crystal, symmetry, system, functional, remark, result
WTiMo2Se8, No. 6, -, DFT (PBE), -, calculated band gap 0.00 eV
GeSi3C3Sn, No. 156, at 6 gigapascals, TPSS, -, "near-Fermi-level density of states (DOS, window half-width ≈ 0.2 eV) 0.173 states/eV per atom"
CdBe4SSe4, No. 44, -, r2SCANh, -, "calculated direct gap E_g,dir 3.412 eV"
SnSeTe, P-3m1, -, PBE+rVV10L, -, "near-Fermi-level density of states (DOS, window half-width ≈ 0.2 eV) 0.476 states/eV per atom"
titanium aluminide (TiAl), No. 187, (0001)-plane biaxial strain: +1%, LAK, -, "near-Fermi-level density of states (DOS, window half-width ≈ 0.2 eV) 1.133 states/eV per atom; mean Fermi speed 3.215 10⁵ m/s; strain energy 2.313 meV atom⁻¹; direction-averaged in-plane stress σ_ip (positive for tension) 2.090 GPa"
Fe2BSb, P21, -, MACE-MPA-0 (machine-learned potential), -, ΔE_f 0.17 eV atom⁻¹
diruthenium phosphide (Ru2P), No. 225, -, PET-OMat-S (machine-learned potential), -, ΔE_f -0.32 eV atom⁻¹
colquiriite-type LiCaGaF6, -, -, DFT (PBE), -, calculated band gap 6.40 eV
MgZn2O3, No. 156, at 8 gigapascals, rev-vdW-DF2, -, directional harmonic mean hole mass ⟨1/m_h*⟩⁻¹ 0.646 m_e
AuGaGeSe4, No. 82, -, DFT (PBE), -, effective mass of electrons 0.09 m_e
ordered Hf0.25Zr0.25Ti0.5O2, No. 35, -, AM05, -, directional harmonic mean hole mass ⟨1/m_h*⟩⁻¹ 2.453 m_e
IrCo3Si4, No. 146, -, DFT (r2SCAN), -, average volume per atom 11.3 Å3/atom
MnCoPtNi, No. 47, -, PET-OMat-S (machine-learned potential), without LO-TO splitting, highest phonon wavenumber at q = 0 (without LO–TO splitting) 243 cm-1
La2ScTa, Pmm2, -, PBE+rVV10L, -, "near-Fermi-level density of states (DOS, window half-width ≈ 0.2 eV) 1.248 states/eV per atom; mean Fermi speed 2.523 10⁵ m/s"
NaSbSeTe, -, "ultrathin sheet, uniaxial ε = -2.4% along the shortest lattice translation", HSEsol, -, ionization potential 4.59 eV
Li4FeF7, No. 216, -, PBE+U, -, largest local magnetic moment (spin contribution) 4.450 Bohr magnetons
HfV2C2Si, No. 156, -, DFT (r2SCAN), doubtful: it includes the strain energy of another functional's geometry, ΔE_f -0.56 eV atom⁻¹
In2GaAsSb2, No. 12, "C2 configuration, 50% heteroatomic pairs", PET-MAD-S 1.6 (machine-learned potential), -, average volume per atom 24.9 Å3/atom
FeCo2Sn3, No. 65, -0.5% [100] uniaxial strain, DFT (PBEsol), -, average volume per atom 16.6 Å3/atom
ordered Si0.375Ge0.625, No. 25, (100)-plane biaxial strain: +0.75%, PET-OMat-S (machine-learned potential), -, strain energy 1.140 meV atom⁻¹; direction-averaged in-plane stress σ_ip (positive for tension) 1.125 GPa
Na2ZnSnO4, No. 1, -, DFT-LDA, -, relative energy vs. C2/m ordering 14.02 meV atom⁻¹
ordered BaZr0.5Ti0.5O3, No. 38, +0.5% [100] uniaxial strain, LDA+U, -, effective mass of electrons 0.68 m_e
Li2FeCuO4, No. 119, -, PET-OMat-S (machine-learned potential), -, elastic modulus C44 82.10 GPa; ν (Hill average) 0.243; polycrystalline longitudinal sound velocity 7.229 km s⁻¹; polycrystalline transverse sound velocity 4.214 km s⁻¹; Debye characteristic temperature from elastic data 670.4 K
Ga4PN3, No. 215, (111)-plane biaxial strain: +1%, GFN1-xTB (tight binding), -, average volume per atom 15.4 Å3/atom